Calculated properties

When a Ba-on-Cs substitution in tetragonal CsAuH3 in I4/mmm (1 in 6) is calculated with r2SCAN+D4, the computed largest energy gap near the Fermi level is 2.325 eV and the computed ε(lowest unoccupied) − ε(highest occupied) is 0.000 eV.
When a neutral Se-site vacancy (site 7 of 7) in trigonal ordered InSe0.875S0.125 in P3m1 (48-atom cell) is calculated with RS-DDH, the computed largest energy gap near the Fermi level is 1.031 eV and the computed ε(lowest unoccupied) − ε(highest occupied) is 1.031 eV.
When a Cl-on-Br substitution (site 2 of 4) in triclinic AlBr4 in P-1 (2.5% Cl) is calculated with r2SCAN+D3(BJ), the computed largest energy gap near the Fermi level is 2.484 eV and the computed ε(lowest unoccupied) − ε(highest occupied) is 2.484 eV.
When orthorhombic ordered CuIn0.5Al0.5O2 in Imm2 is calculated with DFT-HSE06, the computed largest energy gap near the Fermi level is 2.462 eV and the computed ε(lowest unoccupied) − ε(highest occupied) is 2.462 eV.